Formula	Space group	System	Method	Remark	Surface energy per unit area [J/m²]	lab value
CoFe	P21/m	(010) surface, 5.9 Å film	PET-OMat-S (machine-learned potential)	-	2.36	-
tetragonal Mg₂OS	P4/mmm, No. 123	(110)-oriented surface, d_slab = 19.4 Å	LAK	doubtful: it includes the strain energy of another functional's geometry	-0.15	-
monoclinic ordered Sc₀.₈Al₀.₂N	C2/m, No. 12	(100)-oriented surface, d_slab = 9.0 Å	PET-OMAD-S (machine-learned potential)	-	3.42	-
vacancy-ordered double perovskite cesium hexabromostannate	Fm-3m, No. 225	(111)-oriented surface, d_slab = 6.2 Å	PBEsol	-	0.06	-
monoclinic ordered W₀.₆Mo₀.₄	C2/m, No. 12	(110)-oriented surface, d_slab = 12.6 Å	PBE+rVV10L	doubtful: it includes the strain energy of another functional's geometry	3.69	-
cubic rubidium sulfide	-	(111)-oriented surface, d_slab = 18.1 Å	PW91	doubtful: it includes the strain energy of another functional's geometry	0.14	-
BeSnAs2	R3m	(11-20) surface, 5.9 Å film	PBE	doubtful: it includes the strain energy of another functional's geometry	0.65	-
monoclinic AgAl₃Cu₂O₆	C2/m, No. 12	(100)-oriented surface, d_slab = 12.9 Å	MACE-MPA-0 (machine-learned potential)	-	2.28	-
cubic iron	Fm-3m, No. 225	(001)-oriented surface, d_slab = 5.5 Å	PET-OMat-S (machine-learned potential)	-	2.47	Fe (Im-3m): mean surface energy 1.95 J/m²
CoCu3	Pm-3m	(111) surface, 4.1 Å film	revPBE	doubtful: it includes the strain energy of another functional's geometry	1.64	-
corundum (alumina)	-	(0001)-oriented surface, d_slab = 6.6 Å	PBE	-	1.46	Al2O3 (R-3c): mean surface energy 1 J/m² (from equilibrium with liquid nickel, sessile drop)
cadmium telluride	-	(110)-oriented surface, d_slab = 11.7 Å	PBE	-	0.21	-
orthorhombic Ga₂LaNi	Cmmm, No. 65	(100)-oriented surface, d_slab = 8.5 Å	PET-OMat-S (machine-learned potential)	-	1.00	-
tetragonal ordered SrZr₀.₅Ti₀.₅O₃	I4/m, No. 87	(100)-oriented surface, d_slab = 5.6 Å	PBE	doubtful: it includes the strain energy of another functional's geometry	0.88	-
orthorhombic NbW	Cmmm, No. 65	(010)-oriented surface, d_slab = 11.2 Å	WC	doubtful: it includes the strain energy of another functional's geometry	2.89	-
Au3Cd	Pm-3m	(111) surface, 4.9 Å film	WC	doubtful: it includes the strain energy of another functional's geometry	0.89	-